Simulation summary

Q: What does LC-ωPBE-D3(BJ)/SMD//B3LYP-D4 give for the acetic acid attack in water that cleaves the Si–O bond of a Si(OSiH3)2(OH)-OSiH3 cluster used to model SiO2 (associative pathway, 3 additional explicit waters, etchant concentration 1 mol/L) (remark: this method missed its lab check; in ωB97M-V/SMD it lies below a neighboring minimum, so is no barrier from that side)?
A: The free energy of TS1 with respect to the isolated reactants at 25 °C (Si–O formation with 2 H transfers) is 71.5 kJ mol⁻¹ and the free energy of the hydrogen-transfer transition state TS2 with respect to the isolated reactants at 25 °C is 68.8 kJ mol⁻¹.

Q: What does transition-state theory on ωB97M-V//r2SCAN+rVV10 give for the reaction N-H* + Hf(NMe2)4 → N-Hf(NMe2)3* + HNMe2 (Hf(NMe2)4 = tetrakis(dimethylamido)hafnium) at a full inhibitor layer of methanesulfonic acid (bound by MeSO3H + NH2* → CH3SO3* + NH3; 3.4 per nm²) on amorphous Si3N4 surface with 4.3 NH2 nm⁻² and 4.3 NH nm⁻² (cell footprint 1.16 nm², gas pressure set to 10 Pa) (remark: not checked against measurements; its edge-sharing tetrahedra may be unusually reactive; one patch of a glass that a learned potential made; the slab has a lower form; with estimated vibrations)?
A: The k_B T² d ln k/dT for the reaction from the adsorbed state at 250 °C is 1.89 eV, the log10 of the rate constant from the adsorbed state in s⁻¹ at 250 °C is -5.1 and the base-10 logarithm of the reactive sticking coefficient, 250 °C is -20.3.